Formula  Space group  Functional  Calculated minimum vertical gap between the valence and conduction bands [eV]
MgNa2GeS4  #82  HSE06 hybrid DFT  3.87
half-Heusler hafnium nickel tin  #216  r2SCAN meta-GGA  1.40